DFT results

[r2SCAN+U] Tutton salt Rb₂Mn(SO₄)₂·6H₂O, (001)-oriented surface, outermost layer H (out of OH₂), subsurface half a plane of H, OH (out of OH₂) and 2 O: vertical relaxation of surface hydrogen (negative towards the centre of the slab) = -1.14 angstrom
[r2SCAN meta-GGA] Zn₂GeSiN₄ in No. 4, (001)-oriented surface, outermost layer N, subsurface ZnGe: vertical relaxation of surface nitrogen (negative towards the centre of the slab) = 0.10 angstrom
[r2SCAN meta-GGA] NiPt in R-3m, (01-12) surface, ending in NiPt over NiPt: vertical relaxation of surface platinum (negative towards the centre of the slab) = -0.01 angstrom, vertical relaxation of surface nickel (negative towards the centre of the slab) = -0.04 angstrom
[r2SCAN meta-GGA] fcc Ca in Fm-3m, (111) surface, ending in Ca over Ca: vertical relaxation of surface calcium (negative towards the centre of the slab) = -0.05 angstrom
[r2SCAN meta-GGA] ErFe2Ge2 in I4/mmm, (103) surface, ending in Fe over Ge: vertical relaxation of surface iron (negative towards the centre of the slab) = -0.46 angstrom
[r2SCAN meta-GGA] RbAuO in No. 139, (001)-oriented surface, outermost layer RbAuO, subsurface RbAuO: vertical relaxation of surface rubidium (negative towards the centre of the slab) = -0.03 angstrom, vertical relaxation of surface gold (negative towards the centre of the slab) = -0.06 angstrom, vertical relaxation of surface oxygen (negative towards the centre of the slab) = -0.07 angstrom
[r2SCAN meta-GGA] DyZn5 in P6/mmm, (10-11) surface, ending in half a plane of Zn over Zn and DyZn2: vertical relaxation of surface zinc (negative towards the centre of the slab) = -0.14 angstrom
[r2SCAN meta-GGA] monoclinic titanium monoxide, (010)-oriented surface, outermost layer TiO, subsurface TiO: vertical relaxation of surface titanium (negative towards the centre of the slab) = -0.09 angstrom
[r2SCAN meta-GGA] NiCu₃ in No. 65, (001)-oriented surface, outermost layer half a plane of NiCu, subsurface 2 Cu: vertical relaxation of surface nickel (negative towards the centre of the slab) = -0.23 angstrom, vertical relaxation of surface copper (negative towards the centre of the slab) = -0.14 angstrom
[r2SCAN meta-GGA] Zr2Au2In in P4/mbm, (201) surface, ending in Au over Zr: vertical relaxation of surface gold (negative towards the centre of the slab) = -0.16 angstrom
[r2SCAN+U] Sr₄FeSbO₈ in No. 65, (010)-oriented surface, outermost layer 2 O, subsurface 2 Sr: vertical relaxation of surface oxygen (negative towards the centre of the slab) = -0.01 angstrom
[r2SCAN meta-GGA] aluminum vanadate in No. 12, (010)-oriented surface, outermost layer AlVO₄, subsurface AlVO₄: vertical relaxation of surface vanadium (negative towards the centre of the slab) = -0.11 angstrom, vertical relaxation of surface aluminum (negative towards the centre of the slab) = -0.09 angstrom